Calculated properties

When S [C2/c, No. 15] is calculated with HSE06+D3, the me* is 1.01 m0.
When Sn2Cd4Se3Te3 [Cm] is calculated with PBEsol, the me* is 0.32 m0.
We ran r2SCAN+rVV10 on CrFCl2 [Immm, No. 71] (+2% biaxial strain in the (001) plane, other dimensions held) (remark: doubtful) and found that its me* is 1.20 m0.
When Au2Al2SeS3 [C2, No. 5] is calculated with AK13, the me* is 0.42 m0.
We ran r2SCAN on Ga2TeSe4 [I4/m] (+1% uniaxial strain along [001]) and found that its me* is 0.26 m0.
When monoclinic AlNbO4 [C2/m, No. 12] (+1.5% uniaxial strain along [010]) is calculated with r2SCAN (remark: doubtful), the me* is 1.34 m0.
When KInBr3 [R3, No. 146] is calculated with TASK, the me* is 0.58 m0.
When Pb2MgSe3 [Immm, No. 71] (+1% biaxial strain in the (001) plane) is calculated with PBEsol, the me* is 0.18 m0.
When ordered In0.25Ga0.75S [R3m, No. 160] is calculated with rev-vdW-DF2, the me* is 0.17 m0.
When C4H5N3O2 [P1, No. 1] (-1.5% uniaxial strain along [100]) is calculated with rVV10, the me* is 2.56 m0.
When MgLi2SnS4 [I-42m, No. 121] is calculated with PBEsol+D3(BJ), the me* is 0.31 m0.
We ran PBEsol+D3(BJ) on Ge2N2O [Imm2, No. 44] (+1% biaxial strain in the (100) plane) and found that its me* is 0.33 m0.